crystal, symmetry, functional, remark, bulk over shear modulus, longitudinal sound speed [km/s], transverse sound speed [km/s], mean sound speed [km/s], Debye temperature [K], minimum lattice thermal conductivity [W/(m K)]
MgRh3Ga2, P-3m1, r2SCAN meta-GGA, "metallic, and in good metals electrons carry most of the heat", 1.97, 5.73, 3.15, 3.52, 437, 1.2
Sr2MgBi2, Cmc21, r2SCAN+rVV10, -, 1.64, 3.11, 1.80, 2.00, 182, 0.35
VZn3, P4/mmm, r2SCAN meta-GGA, "metallic, and in good metals electrons carry most of the heat", 1.49, 5.18, 3.08, 3.41, 422, 1.1
Na4Ni(P2O7)F2, Imma, r2SCAN+U, -, 1.83, 5.83, 3.28, 3.65, 465, 1.3
Y3InS6, Pnnm, r2SCAN meta-GGA, -, 2.08, 5.60, 3.03, 3.39, 363, 0.84
Gd5Sn3O, I4/mcm, r2SCAN meta-GGA, "metallic, and in good metals electrons carry most of the heat", 1.57, 3.93, 2.30, 2.55, 255, 0.54
Ni4GaGe3, Cm, r2SCAN meta-GGA, "metallic, and in good metals electrons carry most of the heat", 2.21, 5.48, 2.91, 3.25, 410, 1.1
Ba6RhIn2, P2_1/c, r2SCAN meta-GGA, "metallic, and in good metals electrons carry most of the heat", 2.00, 2.28, 1.25, 1.39, 115, 0.21
La3Mg3Ga8, Immm, r2SCAN meta-GGA, "metallic, and in good metals electrons carry most of the heat", 1.60, 4.55, 2.66, 2.95, 316, 0.71
thallium(I) orthovanadate, Imm2, r2SCAN meta-GGA, -, 2.44, 2.35, 1.21, 1.35, 149, 0.36
CdZnTe2, I-42d, r2SCAN+rVV10, -, 2.54, 3.53, 1.79, 2.01, 190, 0.40
ordered Mg0.25Cd0.75Te, P-43m, r2SCAN+rVV10, -, 3.12, 3.35, 1.59, 1.79, 164, 0.34
Ba4LaZr3O12, Im-3m, r2SCAN meta-GGA, "metallic, and in good metals electrons carry most of the heat", 1.75, 6.16, 3.51, 3.90, 461, 1.2
HfPd6Al, P4/mmm, r2SCAN meta-GGA, "metallic, and in good metals electrons carry most of the heat", 2.53, 4.97, 2.53, 2.83, 341, 0.91
MnAl2Sb2(PO4)6, R-3, r2SCAN+U, -, 1.61, 6.77, 3.94, 4.37, 567, 1.5
YCoSn, Pnma, r2SCAN meta-GGA, -, 1.52, 4.57, 2.70, 3.00, 323, 0.73